rVV10 predicts that F1 N1 O1 (space group No. 19) (at 4.5 GPa) (remark: doubtful: the cells may differ in a second way, such as a distortion that only some of them made, so their differences needn't come from the stated change) has a lowest ω_opt(Γ) (< 0 if imaginary) of 56.88 cm⁻¹.

r²SCAN predicts that Cl6 Pb1 Tl2 (space group No. 164) has a lowest ω_opt(Γ) (< 0 if imaginary) of -28.94 cm⁻¹.